Computed values

Crystal & Symmetry & System & Theory & Remark & Result \\
\hline
Fe6CoPdNi2 & P4mm, No. 99 & - & DFT (PBEsol) & - & density of states within about 0.4 eV of the Fermi level 0.995 states/eV per atom; spin polarisation near the Fermi level -42.51 %; largest spin moment on one atom 2.760 μB \\
HfNiSi2 & Pmn2_1, No. 31 & - & PBE+rVV10L & - & density of states within about 0.4 eV of the Fermi level 0.307 states/eV per atom \\
TaNbN2 & P-6m2 & - & vdW-DF2 & - & density of states within about 0.4 eV of the Fermi level 0.093 states/eV per atom \\
delta-Al3Ni2 & P-3m1 & - & RPBE & - & density of states within about 0.4 eV of the Fermi level 0.296 states/eV per atom \\
TaRu2Al & P4/mmm, No. 123 & Pt_Ru, 1 out of 16 & DFT-LDA & - & density of states within about 0.4 eV of the Fermi level 0.377 states/eV per atom \\
MgTbPb & F-43m, No. 216 & - & DFT (PBEsol) & doubtful & density of states within about 0.4 eV of the Fermi level 2.150 states/eV per atom; spin polarisation near the Fermi level -79.10 % \\
SnSiTe & - & atomically thin sheet & r2SCAN meta-GGA & - & density of states within about 0.4 eV of the Fermi level 0.395 states/eV per atom \\
AuTh & Cmcm, no. 63 & substitutional Ba impurity at the Th site, 1 out of 12 & r2SCAN meta-GGA & - & density of states within about 0.4 eV of the Fermi level 0.997 states/eV per atom \\
epsilon-Ti2N & P42/mnm & neutral O interstitial, 24-atom cell & r2SCAN meta-GGA & - & density of states within about 0.4 eV of the Fermi level 0.470 states/eV per atom \\
ordered Ta0.5Nb1.5CN & Pmm2, No. 25 & - & r2SCAN meta-GGA & - & density of states within about 0.4 eV of the Fermi level 0.518 states/eV per atom \\
NbWS2Se2 & P3m1, No. 156 & Cl_Se (next to 3 Nb), x_Cl = 25% & DFT-LDA & - & density of states within about 0.4 eV of the Fermi level 0.201 states/eV per atom \\
SrPd5 & P6/mmm, No. 191 & Ba_Sr, 1 out of 6 & DFT (PBEsol) & - & density of states within about 0.4 eV of the Fermi level 0.846 states/eV per atom \\
L10 NiCu & - & - & DFT (PBE) & doubtful: the average over energy may be far from the value at the Fermi level itself, and can even change the other way & density of states within about 0.4 eV of the Fermi level 1.067 states/eV per atom \\
NiAsO3 & R3m & - & DFT (PBEsol) & doubtful & density of states within about 0.4 eV of the Fermi level 0.450 states/eV per atom \\
GaAlNAs & P3m1, No. 156 & Zn_Al, x_Zn = 25% & DFT (PBEsol) & - & density of states within about 0.4 eV of the Fermi level 0.109 states/eV per atom \\
Cu3Se2 & Cm, No. 8 & - & DFT (PBE) & doubtful & density of states within about 0.4 eV of the Fermi level 0.576 states/eV per atom \\